First-principles data

RbK(BH4)2 (space group R-3m) by r2SCAN -> ab-plane effective electron mass 0.63 mₑ, electron effective mass along the c axis 0.62 mₑ
C14H16N6O4 (space group P2_1) by r2SCAN+rVV10 -> electron eff. mass (13° off the (100) normal) 9.6 mₑ, m_e* along b 13 mₑ, effective mass of electrons at an angle of 13° to the crystallographic c axis 15 mₑ